We ran r2SCAN on an O atom (bonded to 1 In and 3 Zn; 2.76 Å from the defect) at an O vacancy holding two H (charge +2; as one H on metal and a hydroxyl; the missing O was bonded to 3 In and 1 Zn; nearest metals Zn at 1.7 Å, In at 2.0 Å, In at 2.6 Å, In at 3.0 Å and In at 3.6 Å) in amorphous indium-zinc oxide (1:3 In:Zn) (remark: not checked against measurements; a learned potential made the glass; without the cell's charged background, about 0.2 eV higher per unit of positive charge; with the core hole its sign may differ) and found that its initial-state contribution to the O 1s binding energy shift from the average over O atoms in the defect-free film is -0.19 eV and its initial-state O 1s core-level shift (CLS) from the same atom's binding energy in the pristine structure is -0.08 eV.

We ran r2SCAN on an O atom (neighbours Ga at 1.87 Å (which has 4 O), Ga at 1.88 Å (4 O), In at 2.21 Å (5 O)) in amorphous InGaZnO4 (cooled at 3 K/ps) (defect-free, quenched sample 6) (remark: not checked against measurements; a learned potential made the glass) and found that its initial-state contribution to the O 1s binding energy shift from the average over O atoms in the defect-free film is 0.06 eV.

When an O atom (bonded to 2 Ga and 1 Zn; 1.66 Å from the defect) at interstitial H (charge -1; as a hydroxyl; nearest metals Ga at 2.4 Å, Ga at 2.4 Å, Ga at 2.7 Å, Zn at 2.8 Å and Ga at 3.1 Å) in amorphous Ga-Zn oxide (Ga:Zn = 2:1) is calculated with r2SCAN (remark: not checked against measurements; a learned potential made the glass; metals trap two of the electrons; includes a lasting rearrangement of the glass; without the cell's charged background, about 0.2 eV higher per unit of positive charge; with the core hole its sign may differ), the initial-state contribution to the O 1s binding energy shift from the average over O atoms in the defect-free film is 0.45 eV and the initial-state O 1s core-level shift (CLS) from the same atom's binding energy in the pristine structure is 0.70 eV.

We ran r2SCAN on an O atom (bonded to 3 In and 1 Zn; 3.95 Å from the defect) at interstitial H (charge -1; as H on metal; nearest metals Zn at 1.6 Å, In at 1.9 Å, Ga at 3.4 Å, Zn at 3.5 Å and Zn at 3.5 Å) in amorphous 2:1:2 indium-gallium-zinc oxide (remark: not checked against measurements; a learned potential made the glass; usually not the lowest form at this charge; without the cell's charged background, about 0.2 eV higher per unit of positive charge; with the core hole its sign may differ) and found that its initial-state contribution to the O 1s binding energy shift from the average over O atoms in the defect-free film is 0.08 eV and its initial-state O 1s core-level shift (CLS) from the same atom's binding energy in the pristine structure is -0.01 eV.

We ran r2SCAN on an O atom (bonded to 1 In and 2 Ga; 2.80 Å from the defect) at an O vacancy holding one H (charge +1; as H on metal; the missing O was bonded to 2 Ga and 1 Zn; nearest metals Ga at 1.7 Å, Zn at 2.2 Å, Ga at 2.2 Å, Zn at 2.8 Å and Ga at 3.2 Å) in amorphous 2:3:1 indium-gallium-zinc oxide (remark: not checked against measurements; a learned potential made the glass; includes a lasting rearrangement of the glass; without the cell's charged background, about 0.2 eV higher per unit of positive charge; with the core hole its sign may differ) and found that its initial-state contribution to the O 1s binding energy shift from the average over O atoms in the defect-free film is 0.43 eV and its initial-state O 1s core-level shift (CLS) from the same atom's binding energy in the pristine structure is 0.37 eV.

We ran r2SCAN on an O atom (bonded to 2 Ga and 2 Zn; to 1 Ga and 2 Zn without the defect; 3.11 Å from the defect) at an O vacancy with one H 2.8 Å away (charge -1; as H on metal; the missing O was bonded to 1 Ga and 2 Zn; the metals nearest to the vacant site are Zn at 1.5 Å, Ga at 1.6 Å, Zn at 1.9 Å, Zn at 3.2 Å and Zn at 3.5 Å) in amorphous gallium-zinc oxide (1:5 Ga:Zn) (remark: not checked against measurements; a learned potential made the glass; metals trap two of the electrons, and in HSE06 such forms are almost never as stable as charge +1; without the cell's charged background, about 0.2 eV higher per unit of positive charge; with the core hole its sign may differ) and found that its initial-state contribution to the O 1s binding energy shift from the average over O atoms in the defect-free film is -0.02 eV and its initial-state O 1s core-level shift (CLS) from the same atom's binding energy in the pristine structure is 0.39 eV.

When an O atom (bonded to 1 In, 1 Ga and 2 Zn; 3.71 Å from the defect) at interstitial H (charge -1; as H on metal; nearest metals In at 1.9 Å, In at 2.5 Å, In at 2.5 Å, Zn at 2.5 Å and Ga at 2.7 Å) in amorphous 2:1:3 indium-gallium-zinc oxide is calculated with r2SCAN (remark: not checked against measurements; a learned potential made the glass; usually not the lowest form at this charge; without the cell's charged background, about 0.2 eV higher per unit of positive charge; with the core hole its sign may differ), the initial-state contribution to the O 1s binding energy shift from the average over O atoms in the defect-free film is 0.29 eV and the initial-state O 1s core-level shift (CLS) from the same atom's binding energy in the pristine structure is -0.10 eV.

We ran r2SCAN on an O atom (bonded to 1 In, 1 Ga and 1 Zn; 3.70 Å from the defect) at an O vacancy (charge 0; the missing O was bonded to 2 In, 1 Ga and 1 Zn; nearest metals Zn at 1.7 Å, Ga at 1.7 Å, In at 2.4 Å, In at 2.4 Å and Ga at 3.3 Å) in amorphous In-Ga-Zn oxide (In:Ga:Zn = 4:1:1) (remark: not checked against measurements; a learned potential made the glass; with the core hole its sign may differ) and found that its initial-state contribution to the O 1s binding energy shift from the average over O atoms in the defect-free film is -0.10 eV and its initial-state O 1s core-level shift (CLS) from the same atom's binding energy in the pristine structure is 0.06 eV.

We ran r2SCAN on an O atom (bonded to 3 In; 2.73 Å from the defect) at interstitial H (charge -1; as H on metal; nearest metals In at 1.8 Å, In at 1.9 Å, In at 3.1 Å, In at 3.3 Å and Ga at 3.4 Å) in amorphous 3:1:1 indium-gallium-zinc oxide (remark: not checked against measurements; a learned potential made the glass; usually not the lowest form at this charge; without the cell's charged background, about 0.2 eV higher per unit of positive charge; with the core hole its sign may differ) and found that its initial-state contribution to the O 1s binding energy shift from the average over O atoms in the defect-free film is -0.72 eV and its initial-state O 1s core-level shift (CLS) from the same atom's binding energy in the pristine structure is -0.41 eV.

We ran r2SCAN on an O atom (bonded to 1 In, 1 Ga and 2 Zn; 3.05 Å from the defect) at an O vacancy holding two H (charge +2; as one H on metal and a hydroxyl; the missing O was bonded to 3 In and 1 Zn; nearest metals In at 2.2 Å, In at 2.4 Å, Zn at 2.5 Å, In at 3.1 Å and In at 3.2 Å) in amorphous 1:3:6 indium-gallium-zinc oxide (remark: not checked against measurements; a learned potential made the glass; without the cell's charged background, about 0.2 eV higher per unit of positive charge; with the core hole its sign may differ) and found that its initial-state contribution to the O 1s binding energy shift from the average over O atoms in the defect-free film is 0.23 eV and its initial-state O 1s core-level shift (CLS) from the same atom's binding energy in the pristine structure is 0.19 eV.

When an O atom (bonded to 1 Ga and 2 Zn; 3.86 Å from the defect) at interstitial H (charge -1; as a hydroxyl; nearest metals Zn at 2.4 Å, Zn at 2.4 Å, Ga at 2.5 Å, Zn at 2.9 Å and Zn at 3.1 Å) in amorphous Ga-Zn oxide (Ga:Zn = 1:2) is calculated with r2SCAN (remark: not checked against measurements; a learned potential made the glass; metals trap two of the electrons, and in HSE06 such forms are almost never as stable as charge +1; includes a lasting rearrangement of the glass; without the cell's charged background, about 0.2 eV higher per unit of positive charge; with the core hole its sign may differ), the initial-state contribution to the O 1s binding energy shift from the average over O atoms in the defect-free film is -0.18 eV and the initial-state O 1s core-level shift (CLS) from the same atom's binding energy in the pristine structure is 0.06 eV.

When an O atom (bonded to 3 Ga; 3.84 Å from the defect) at interstitial H (charge +1; as a hydroxyl; nearest metals Ga at 2.4 Å, Ga at 2.4 Å, Ga at 2.8 Å, Ga at 3.0 Å and Ga at 3.3 Å) in Ga2O3 in the amorphous state is calculated with r2SCAN (remark: not checked against measurements; a learned potential made the glass; without the cell's charged background, about 0.2 eV higher per unit of positive charge; with the core hole its sign may differ), the initial-state contribution to the O 1s binding energy shift from the average over O atoms in the defect-free film is -0.10 eV and the initial-state O 1s core-level shift (CLS) from the same atom's binding energy in the pristine structure is -0.14 eV.

When an O atom (bonded to 5 In; to 4 In without the defect; 2.58 Å from the defect) at interstitial H (charge -1; as H on metal; nearest metals In at 2.0 Å, In at 2.1 Å, In at 2.8 Å, In at 3.0 Å and Zn at 3.0 Å) in amorphous In-Zn oxide (In:Zn = 2:1) is calculated with r2SCAN (remark: not checked against measurements; a learned potential made the glass; usually not the lowest form at this charge; includes a lasting rearrangement of the glass; without the cell's charged background, about 0.2 eV higher per unit of positive charge; with the core hole its sign may differ), the initial-state contribution to the O 1s binding energy shift from the average over O atoms in the defect-free film is 0.31 eV and the initial-state O 1s core-level shift (CLS) from the same atom's binding energy in the pristine structure is 0.15 eV.

We ran r2SCAN on an O atom (bonded to 4 In; 3.41 Å from the defect) at an O vacancy (charge +2; the missing O was bonded to 4 In; nearest metals In at 2.3 Å, In at 2.5 Å, In at 2.5 Å, In at 2.7 Å and In at 3.7 Å) in In2O3 in the amorphous state (remark: not checked against measurements; a learned potential made the glass; without the cell's charged background, about 0.2 eV higher per unit of positive charge; with the core hole its sign may differ) and found that its initial-state contribution to the O 1s binding energy shift from the average over O atoms in the defect-free film is 0.51 eV and its initial-state O 1s core-level shift (CLS) from the same atom's binding energy in the pristine structure is 0.26 eV.

When an O atom (bonded to 2 In and 1 Ga; 3.53 Å from the defect) at interstitial H (charge -1; as H on metal; nearest metals Ga at 1.7 Å, In at 1.9 Å, Ga at 3.0 Å, In at 3.2 Å and In at 3.4 Å) in amorphous indium-gallium oxide (2:1 In:Ga) is calculated with r2SCAN (remark: not checked against measurements; a learned potential made the glass; the structure isn't a minimum in HSE06; usually not the lowest form at this charge; without the cell's charged background, about 0.2 eV higher per unit of positive charge; with the core hole its sign may differ), the initial-state contribution to the O 1s binding energy shift from the average over O atoms in the defect-free film is -0.31 eV and the initial-state O 1s core-level shift (CLS) from the same atom's binding energy in the pristine structure is -0.20 eV.

We ran r2SCAN on an O atom (bonded to 2 In and 1 Zn; 3.36 Å from the defect) at an O vacancy holding one H (charge -1; as H on metal; the missing O was bonded to 2 In and 2 Zn; nearest metals Zn at 1.9 Å, In at 2.1 Å, Zn at 2.7 Å, In at 3.0 Å and Ga at 3.2 Å) in amorphous 1:1:2 indium-gallium-zinc oxide (remark: not checked against measurements; a learned potential made the glass; metals trap two of the electrons, and in HSE06 such forms are almost never as stable as charge +1; without the cell's charged background, about 0.2 eV higher per unit of positive charge; with the core hole its sign may differ) and found that its initial-state contribution to the O 1s binding energy shift from the average over O atoms in the defect-free film is -0.23 eV and its initial-state O 1s core-level shift (CLS) from the same atom's binding energy in the pristine structure is 0.04 eV.

We ran r2SCAN on an O atom (bonded to 3 Zn; 3.32 Å from the defect) at interstitial H (charge +1; as a hydroxyl; nearest metals Zn at 2.3 Å, Ga at 2.6 Å, Ga at 2.7 Å, In at 2.9 Å and Zn at 2.9 Å) in amorphous 1:1:4 indium-gallium-zinc oxide (remark: not checked against measurements; a learned potential made the glass; without the cell's charged background, about 0.2 eV higher per unit of positive charge; with the core hole its sign may differ) and found that its initial-state contribution to the O 1s binding energy shift from the average over O atoms in the defect-free film is -0.54 eV and its initial-state O 1s core-level shift (CLS) from the same atom's binding energy in the pristine structure is 0.09 eV.

When an O atom (bonded to 1 In and 2 Ga; 3.99 Å from the defect) at interstitial H (charge -1; as a hydroxyl; nearest metals Ga at 2.5 Å, In at 2.7 Å, Ga at 3.1 Å, In at 3.2 Å and Ga at 3.2 Å) in amorphous indium-gallium oxide (1:2 In:Ga) is calculated with r2SCAN (remark: not checked against measurements; a learned potential made the glass; the structure isn't a minimum in HSE06; metals trap two of the electrons, and in HSE06 such forms are almost never as stable as charge +1; includes a lasting rearrangement of the glass; without the cell's charged background, about 0.2 eV higher per unit of positive charge; with the core hole its sign may differ), the initial-state contribution to the O 1s binding energy shift from the average over O atoms in the defect-free film is 0.20 eV and the initial-state O 1s core-level shift (CLS) from the same atom's binding energy in the pristine structure is -0.09 eV.

When an O atom (bonded to 3 In; 2.76 Å from the defect) at interstitial H (charge +1; as a hydroxyl; nearest metals In at 2.4 Å, In at 2.4 Å, In at 2.8 Å, In at 2.9 Å and In at 2.9 Å) in amorphous In-Ga oxide (In:Ga = 3:1) is calculated with r2SCAN (remark: not checked against measurements; a learned potential made the glass; without the cell's charged background, about 0.2 eV higher per unit of positive charge; with the core hole its sign may differ), the initial-state contribution to the O 1s binding energy shift from the average over O atoms in the defect-free film is -0.43 eV and the initial-state O 1s core-level shift (CLS) from the same atom's binding energy in the pristine structure is 0.11 eV.

We ran r2SCAN on an O atom (bonded to 2 In and 1 Ga; 3.97 Å from the defect) at interstitial H (charge -1; as H on metal; nearest metals In at 1.9 Å, In at 2.0 Å, Zn at 2.5 Å, In at 3.0 Å and In at 3.6 Å) in amorphous In-Ga-Zn oxide (In:Ga:Zn = 10:1:1) (remark: not checked against measurements; a learned potential made the glass; usually not the lowest form at this charge; without the cell's charged background, about 0.2 eV higher per unit of positive charge; with the core hole its sign may differ) and found that its initial-state contribution to the O 1s binding energy shift from the average over O atoms in the defect-free film is -0.18 eV and its initial-state O 1s core-level shift (CLS) from the same atom's binding energy in the pristine structure is -0.12 eV.

We ran r2SCAN on an O atom (bonded to 1 In and 2 Zn; 3.57 Å from the defect) at an O vacancy (charge +2; the missing O was bonded to 3 In and 1 Zn; nearest metals Zn at 2.1 Å, In at 2.4 Å, In at 2.5 Å, In at 2.6 Å and In at 3.1 Å) in amorphous indium-zinc oxide (5:1 In:Zn) (remark: not checked against measurements; a learned potential made the glass; without the cell's charged background, about 0.2 eV higher per unit of positive charge; with the core hole its sign may differ) and found that its initial-state contribution to the O 1s binding energy shift from the average over O atoms in the defect-free film is -0.34 eV and its initial-state O 1s core-level shift (CLS) from the same atom's binding energy in the pristine structure is 0.16 eV.

When an O atom (bonded to 2 Ga and 1 Zn; 4.00 Å from the defect) at interstitial H (charge -1; as H on metal; nearest metals Zn at 1.6 Å, Zn at 1.7 Å, Ga at 3.2 Å, Ga at 3.2 Å and Ga at 3.5 Å) in amorphous Ga-Zn oxide (Ga:Zn = 1:1) is calculated with r2SCAN (remark: not checked against measurements; a learned potential made the glass; usually not the lowest form at this charge; includes a lasting rearrangement of the glass; without the cell's charged background, about 0.2 eV higher per unit of positive charge; with the core hole its sign may differ), the initial-state contribution to the O 1s binding energy shift from the average over O atoms in the defect-free film is 0.14 eV and the initial-state O 1s core-level shift (CLS) from the same atom's binding energy in the pristine structure is 0.06 eV.

We ran r2SCAN on an O atom (bonded to 3 In and 1 Zn; 3.10 Å from the defect) at an O vacancy holding one H (charge -1; as H on metal; the missing O was bonded to 2 In, 1 Ga and 1 Zn; nearest metals Ga at 1.8 Å, In at 2.1 Å, In at 2.2 Å, Zn at 2.2 Å and In at 3.5 Å) in amorphous 5:1:3 indium-gallium-zinc oxide (remark: not checked against measurements; a learned potential made the glass; it may ionize in a larger cell; metals trap two of the electrons, and in HSE06 such forms are almost never as stable as charge +1; without the cell's charged background, about 0.2 eV higher per unit of positive charge; with the core hole its sign may differ) and found that its initial-state contribution to the O 1s binding energy shift from the average over O atoms in the defect-free film is -0.29 eV and its initial-state O 1s core-level shift (CLS) from the same atom's binding energy in the pristine structure is -0.21 eV.

When an O atom (bonded to 4 In; 3.30 Å from the defect) at an O vacancy (charge +2; the missing O was bonded to 2 In and 1 Ga; nearest metals In at 2.0 Å, In at 2.3 Å, Ga at 2.5 Å, In at 3.1 Å and In at 3.4 Å) in amorphous 2:1:1 indium-gallium-zinc oxide is calculated with r2SCAN (remark: not checked against measurements; a learned potential made the glass; includes a lasting rearrangement of the glass; without the cell's charged background, about 0.2 eV higher per unit of positive charge; with the core hole its sign may differ), the initial-state contribution to the O 1s binding energy shift from the average over O atoms in the defect-free film is 0.00 eV and the initial-state O 1s core-level shift (CLS) from the same atom's binding energy in the pristine structure is 0.16 eV.